Calculated properties

monoclinic O9Pb3SnTi2 in Cm, No. 8, [001] axis strained uniaxially by -1% by BLYP → energy relative to the unstrained structure 0.365 meV atom⁻¹, stress along the uniaxial loading direction (positive for tension) -0.755 GPa